r2SCAN meta-GGA predicts that Pd₄Pt₄In (I4/mmm, tetragonal) has an imaginary part of the dielectric constant due to interband transitions at 3 eV of 10 and an imaginary part of the dielectric constant due to interband transitions at 5 eV of 4.6.
r2SCAN+rVV10 gives C₆H₄KNO₃ (P2₁/c, monoclinic) a calculated electronic band gap of 1.92 eV.
r2SCAN+U gives Fe₇Ti₃O₁₅ (Cc, monoclinic) a largest spin magnetic moment in an atom-centered sphere of 3.93 Bohr magnetons, an average spin splitting in the highest 1 eV of occupied states of 0.015 eV, an average spin splitting within 1 eV above the conduction band minimum of 0.016 eV and a min E(other magnetic orders) − min E(altermagnetic orders) of 12 meV per magnetic atom.
r2SCAN+rVV10 predicts that K₂MgPa₂Se₆ (C2/m, monoclinic) has a me* of 3.60 m_0.